Computed values

Task: estimate the r2SCAN+rVV10 result for rhombohedral Mn3RhTe8 (space group R-3m).
Answer: states at the Fermi level per eV per atom of its element (Mn 3d) 0.20, states at the Fermi level per eV per atom of its element (Rh 4d) 0.27, states at the Fermi level per eV per atom of its element (Te 5s) 0.006 and states at the Fermi level per eV per atom of its element (Te 5p) 0.44

Q: What does DFT-r2SCAN give for hexagonal Tb3Ni13B2 (space group P6/mmm)?
A: The mean Bader basin volume (Tb) is 15.3 Å³, the mean Bader basin volume (Ni) is 12.6 Å³ and the mean Bader basin volume (B) is 7.7 Å³.

Task: estimate the DFT-r2SCAN result for monoclinic KCuRuF6 (space group C2).
Answer: quadrupole coupling size (Cu) 91.4 MHz, highest NQR line (Cu) 45.7 MHz, field gradient Vzz (Ru) -19.3 ×10²¹ V/m², field gradient's asymmetry (Ru) 0.10, quadrupole coupling size (Ru) 214 MHz and highest NQR line (Ru) 64.2 MHz

Task: estimate the DFT-r2SCAN result for tetragonal PdAu5Bi4 (space group I4).
Answer: shear modulus 14.0 GPa, Young's modulus 39.7 GPa, Poisson ratio 0.42, density 14 g/cm³, hydrostatic bulk modulus 84.0 GPa and universal anisotropy index 4.8

Q: What does DFT-r2SCAN give for rhombohedral KZnBe2F8 (space group R-3)?
A: The site moments (Zn) is 0.20 μB.

Task: estimate the DFT-r2SCAN result for orthorhombic Sr2Au3Ga4Si2 (space group Cmmm).
Answer: elastic constant (C44) 30.2 GPa, elastic constant (C55) 32.6 GPa and elastic constant (C66) 43.7 GPa

Task: estimate the r2SCAN + spin-orbit coupling result for monoclinic LiBe2AsH2 (space group P21/m).
Answer: valence spin splitting 0.00 meV, valence spin splitting coefficient α 0.00 eV Å, conduction spin splitting 0.00 meV and conduction spin splitting coefficient α 0.00 eV Å

Task: estimate the r2SCAN+rVV10 result for orthorhombic KZnPuS3 (space group Cmcm).
Answer: electron density of states mass 4.7 m_e, effective density of conduction states at 300 K 2.6e+20 per cm³, distance to the next conduction band of its spin 0.10 eV, distance to the conduction bottom of the other spin 1.14 eV, hole mass 1.6 m_e and hole density of states mass 2.1 m_e